We ran LAK on r2SCAN geometries on a Ga atom (bonded to 4 O at 1.82 to 1.88 Å) (the higher in coupling of 2 such) in reduced-density amorphous InGaZnO4 (ρ = 5.24 g cm⁻³) (defect-free, melt-quenched sample 3) (remark: such values missed their lab check; a learned potential made the glass) and found that its C_Q(⁷¹Ga) is 15.7 MHz.